{"formula": "Sc3Rh2Ge3", "sg": "Cmcm", "xc": "DFT-r2SCAN", "formation energy [eV/atom]": -0.98}
{"formula": "Ag₂PbGeF₈", "sg": "P2/m", "xc": "DFT-HSE06", "computed least direct gap [eV]": 3.87, "computed band gap with spin-orbit coupling [eV]": 3.54, "computed least direct gap with spin-orbit coupling [eV]": 3.61}
{"formula": "AuGaAl", "sg": "F-43m", "xc": "DFT-r2SCAN", "unscreened plasma energy of free electrons [eV]": 8.00, "lowest plasmon [eV]": 15.05, "plasmonic quality −ε1/ε2 at 633 nm": 0.72, "sunlight absorbed by an opaque piece [%]": 30, "daylight through a 10 nm film [%]": 49, "mean interband ε2 from 800 to 2500 nm": 11}
{"formula": "TaNi₅Zn₄", "sg": "P4/mmm", "xc": "DFT-r2SCAN", "unscreened plasma energy of free electrons [eV]": 5.14, "least unscreened plasma energy over polarisations [eV]": 5.03, "lowest plasmon [eV]": 14.35, "plasmonic quality −ε1/ε2 at 633 nm": 0.49, "sunlight absorbed by an opaque piece [%]": 36, "daylight through a 10 nm film [%]": 31}
{"formula": "Tl3(B12H12)Cl", "sg": "R-3m", "xc": "DFT-HSE06", "computed least direct gap [eV]": 5.03, "computed band gap with spin-orbit coupling [eV]": 4.54, "computed least direct gap with spin-orbit coupling [eV]": 4.54}
{"formula": "MgNiRhGa", "sg": "F4̄3m", "xc": "DFT-r2SCAN", "shear modulus [GPa]": 41.6, "Young's modulus [GPa]": 115, "Poisson ratio": 0.38, "density [g/cm³]": 8.00, "hydrostatic bulk modulus [GPa]": 156, "universal anisotropy index": 8.4}
{"formula": "ordered Hf₀.₇₅Ti₀.₂₅Ir₃", "sg": "P4/mmm", "xc": "DFT-r2SCAN", "states at the Fermi level [per eV per atom]": 0.67}
{"formula": "Y₃Ga₃Cr₂O₁₂", "sg": "Ia3̄d", "xc": "r²SCAN+U", "distance to the next valence band of its spin [eV]": 0.00}
{"formula": "Pd₃S₈", "sg": "R3̄", "xc": "DFT-r2SCAN", "elastic constant (C15) [GPa]": 0.1}
{"formula": "NbCo₅", "sg": "F4̄3m", "xc": "DFT-r2SCAN", "mean Bader basin volume (Nb) [Å³]": 13.3, "mean Bader basin volume (Co) [Å³]": 11.7}
{"formula": "HfTi₂Zn", "sg": "P4/mmm", "xc": "DFT-r2SCAN", "formation energy [eV/atom]": -0.09}
{"formula": "Ag₂Sb₃Te₃Se₂", "sg": "I4/mmm", "xc": "r²SCAN+rVV10", "wavelength (dip in reflectance) [nm]": 420, "reflectance (dip in reflectance) [%]": 66}
{"formula": "ZrVZn₄", "sg": "F4̄3m", "xc": "r²SCAN with spin–orbit coupling", "spin magnetisation [T]": 0.36}
{"formula": "CaZn₃Al₄", "sg": "P4/mmm", "xc": "DFT-r2SCAN", "states at the Fermi level [per eV per atom]": 0.27}
{"formula": "CrIr₃", "sg": "Pm3̄m", "xc": "DFT-r2SCAN", "interband ε2 (0.5 eV)": 46, "interband ε2 (0.75 eV)": 35, "interband ε2 (1 eV)": 33, "interband ε2 (1.25 eV)": 44, "interband ε2 (1.5 eV)": 35, "interband ε2 (2 eV)": 38}
{"formula": "KTlTeO₃", "sg": "P3̄", "xc": "DFT-HSE06", "computed least direct gap [eV]": 3.72, "computed band gap with spin-orbit coupling [eV]": 3.36, "computed least direct gap with spin-orbit coupling [eV]": 3.64}